Within r2SCAN, CeCo2Ni2Si (Cmmm) is found to have a net spin moment of 0.00 μB/atom.

Sc2Pb (P4/nmm) was studied in BEEF-vdW (remark: the magnetic order is undecided), where its net spin moment equals 0.03 μB/atom.